Simulation summary

With DFT-HSE06, we obtain for the Ga–O complex (Ga_Si–O_i) in 4H-SiC (space group P6_3mc) (4H polytype, charge 0, spin 1/2, on the quasi-cubic site of Si, about Cs symmetry, nucleus: C with 3 Si at 1.86 to 1.88 Å and 1 Ga at 1.96 Å, 3.11 Å from the atom with the most spin) a ¹³C hyperfine tensor eigenvalue with the smallest absolute value of 23.2 MHz, a principal ¹³C hyperfine coupling constant of intermediate magnitude of 23.4 MHz, an A(¹³C) principal value (largest in magnitude) of 38.0 MHz and a core contribution to A_iso(¹³C) of -4.79 MHz.